First-principles data

According to DFT-r2SCAN, L10 VRh has a crystal density of 9.53 g/cm³, a ΔE vs. competing phases of 43 meV per atom, a cohesive energy (E_coh) of 5.46 eV atom⁻¹ and a density of states at the Fermi level of 1.04 per eV per atom.
According to DFT-r2SCAN, triclinic Zn3InSi (P-1) has a crystal density of 5.98 g/cm³, a ΔE vs. competing phases of 53 meV per atom, a cohesive energy (E_coh) of 2.25 eV atom⁻¹ and a density of states at the Fermi level of 0.15 per eV per atom.